[r2SCAN] Na4SrAs2 (R-3m): computed smallest direct gap = 1.064 eV
[rVV10] C7H7ClN2O (P-1): computed smallest direct gap = 2.623 eV
[HSE06] LuGaO3 (Imma), on the lattice of LaGaO3: computed smallest direct gap = 4.338 eV
[HSE06@PBE] orthorhombic CsPbBr3 (Pnma), -1% biaxial strain in the (010) plane: computed smallest direct gap = 3.760 eV
[HSE06+D3(BJ)] C5H4Br2OS2 (C2/c), under 3 GPa pressure: computed smallest direct gap = 3.276 eV, hole mass (harmonic mean over directions) = 0.795 m_e
[HSE06] MgIn2HfO6 (R-3), -1.5% strain applied along the [1-100] axis: computed smallest direct gap = 4.328 eV, hole mass (harmonic mean over directions) = 1.573 m_e, energy relative to the unstrained cell = 2.023 meV/atom, uniaxial stress, positive in tension = -3.301 GPa
[r2SCAN+rVV10] SrPbW2Se8 (I-4): computed smallest direct gap = 0.990 eV
[B3PW91] α-YPS, +1% strain along the [001] axis, no transverse cell relaxation: computed smallest direct gap = 6.949 eV
[N12-SX] GaAlPSb (Pmc21), with the lattice vectors of GaAlAsSb: computed smallest direct gap = 0.891 eV
[HSE06] SnGeSeTe (Pm): computed smallest direct gap = 1.061 eV
[PBEsol] Al2AsSb (R3m): computed smallest direct gap = 0.564 eV
[HSE06] Al6Si5 (R-3c), under 15 GPa pressure: computed smallest direct gap = 1.437 eV, hole mass (harmonic mean over directions) = 0.362 m_e
[r2SCAN] Pb2SnSiP4 (I-4): computed smallest direct gap = 0.585 eV
[HSE12s] In3GaPSb3 (Pm), with the lattice vectors of In3GaAsSb3: computed smallest direct gap = 0.157 eV
[TASK] SrTa4O11 (P6322): computed smallest direct gap = 4.725 eV
[HSE06] HgPbSe2 (P-4m2), with the lattice vectors of HgPbS2: computed smallest direct gap = 1.310 eV
[HSE06] InGa2BP4 (R3m), on the lattice of InGa2BAs4: computed smallest direct gap = 0.692 eV
[HSE06] ZrGe2O6 (P-31m): computed smallest direct gap = 5.509 eV
[HSE06] ZnSe (R3m), +1% biaxial strain in the (0001) plane: computed smallest direct gap = 2.281 eV; vs lab value: unstrained ZnSe (cubic, F-43m): band gap = 2.67 eV (300 K)
[evGW0@r2SCAN] PbSbAsO6 (P312): computed smallest direct gap = 4.902 eV
[HSE06] InWN3 (Pmc21), +3% biaxial strain in the (001) plane, other dimensions held: computed smallest direct gap = 1.913 eV, median energy of the optical transitions = 4.623 eV
[GW (G₀W₀@r2SCAN)] SiH8 (I-4m2), under 2 GPa pressure: computed smallest direct gap = 10.56 eV
[HSE06+D3(BJ)] C7H5Br2NO2 (P-1), -1% uniaxial strain along [001]: computed smallest direct gap = 3.757 eV, hole mass (harmonic mean over directions) = 2.518 m_e
[rVV10] CH7N7O4 (Pc), -3% biaxial strain in the (001) plane: computed smallest direct gap = 1.951 eV
[DSH+SOC] C8H5ClP4 (P-1): computed smallest direct gap = 2.609 eV
[HSE06] Li2CdTe2 (P21/m), under 0.5 GPa pressure: computed smallest direct gap = 1.358 eV
[DD-RSH-CAM] wurtz-stannite AgCd2GaS4, -1.5% equibiaxial strain in (001): computed smallest direct gap = 2.608 eV; vs lab value: unstrained AgCd2GaS4 (orthorhombic, Pmn21): optical gap = 2.15 eV (300 K)
[PBE0] Mg2PSb3 (Cmc21): computed smallest direct gap = 1.539 eV
[HSEsol] TiSn3S6Se2 (R-3m): computed smallest direct gap = 1.143 eV, median energy of the optical transitions = 4.919 eV
[BLYP] Ti2RuNiBi2 (I-42d): computed smallest direct gap = 0.596 eV
[PBE0] In2Ga2SSe5 (Cm): computed smallest direct gap = 1.710 eV
[DD-r2SCANH] Sr2MoO5 (I4mm): computed smallest direct gap = 6.298 eV